1. rhombohedral Ni2ZrSnO6 in No. 146, neutral Zr self-interstitial, 40 atoms per supercell: AM05 (remark: not the ground state) M_tot per cell 14 Bohr magnetons, highest spin moment of any atom 1.446 Bohr magnetons
2. Ba3FeRuO8 in R3m: r²SCAN (remark: doubtful: the cell and its end members may not have kept one structure) mixing energy relative to Ba3Fe2O8 and Ba3Ru2O8 in the R-3m structure -28.74 meV per atom
3. La2Ni3AgSi4 in P-4m2, neutral Ni vacancy (4-fold site), 30-atom cell: PBEsol+DMFT long-time d-shell moment in the paramagnet (maximum over sites) 0.060 Bohr magnetons, maximum short-time (τ = 0) d-shell moment 1.008 Bohr magnetons
4. rhombohedral ScRh4Ga3(10-10) surface in No. 166, film 5.0 angstroms in thickness: PBEsol work function 4.40 eV
5. LaNiO3 in R-3c, Ca substituting for Ni, 1 in 8: HSE06 electronic DOS in a window of about ±0.4 eV centered on the Fermi energy 0.001 states/eV per atom, M_tot per cell 6 Bohr magnetons, highest spin moment of any atom 1.655 Bohr magnetons
6. trigonal Cs2Y2S3Te(11-20) surface in No. 156, film 4.1 angstroms in thickness: HISS+SOC computed bandgap 3.44 eV
7. A15 Nb3Te, Cl substituting for Te, on 1 of 16 sublattice sites: MACE-MPA-0 (machine-learned potential) substitutional energy 2.23 eV
8. tetragonal W5Ir4Ni(110) surface in No. 123, film 7.7 angstroms in thickness: BEEF-vdW (remark: doubtful: it includes the strain energy of another functional's geometry) surface formation energy 3.38 J m-2